First-principles data

1. MoTiN (100) in Imma, 6.2 Å film: PBEsol mean distance to the closest neighbouring atom 2.004 Å, separation of the film's two opposite outermost atomic planes 4.412 Å, min. internuclear distance 1.931 Å
2. GaAlNP in R3m, (11-20) surface, 10.3 Å film: PBEsol mean distance to the closest neighbouring atom 1.942 Å, separation of the film's two opposite outermost atomic planes 9.418 Å, min. internuclear distance 1.723 Å
3. ScSbSeTe2 in Cm, freestanding sheet, 2 layers: PBE+D3(BJ) mean distance to the closest neighbouring atom 2.879 Å, vertical height h between the lowest and highest atoms 16.79 Å, mean interlayer distance 9.899 Å
4. Zn2MgO3 (100) in C2, 14.5 Å film: PBEsol mean distance to the closest neighbouring atom 1.942 Å, separation of the film's two opposite outermost atomic planes 12.93 Å, min. internuclear distance 1.852 Å